crystal  space group  case  theory  remark  net magnetization [μ_B/atom]
β-H2CoO2  -  -0.5% biaxial strain parallel to (0001)  r²SCAN+rVV10  -  0.6
ZrVCSi  R3m  -  r²SCAN+D3(BJ)  -  0.2
Fe2Co2Pd  R3m  -  r2SCAN meta-GGA  doubtful: two programs disagree under PBEsol  2.0
WVSeTe3  P3m1  -  r2SCAN meta-GGA  -  0.2
Ti2Nb2CoRu3 intermetallic  Fmmm, orthorhombic  under biaxial strain of -2.25% in the (100) plane, other dimensions fixed  DFT (PBEsol)  doubtful  0.0
Cr4S3Se3  R3, rhombohedral  -  DFT (PBEsol)  -  0.0
lithium aluminum iron selenide (LiAlFe4Se8)  F-43m, cubic  -  DFT (PBEsol)  -  0.3
cerium silver phosphide (CeAg2P2)  P4/nmm, tetragonal  -  SCAN  -  0.2
TiCoPtAl  Pmmm  -2.4% biaxial strain in the (001) plane, other dimensions held  DFT (PBEsol)  -  0.2
MnGeSb2TeSe4  Cm  -  DFT (PBE)  -  0.6
Fe2AlO4 spinel  -  +1.2% shear, axes [001] and [110]  DFT (PBEsol)  -  1.3
MnFe2Pd4Ni5 intermetallic  Pmm2, orthorhombic  +1.2% biaxial strain parallel to (100)  r2SCAN meta-GGA  -  1.3
V2O2Te  I4_1md, tetragonal  -  LDA+U  -  0.8
NiBiSbTe4  -  2D sheet  MS2  -  0.3
lanthanum iron aluminum oxide (La2FeAlO6)  R-3, rhombohedral  -  DFT (PBE)  -  0.5
GdPd2Al intermetallic  Pnma, orthorhombic  -  PBE+U  -  1.8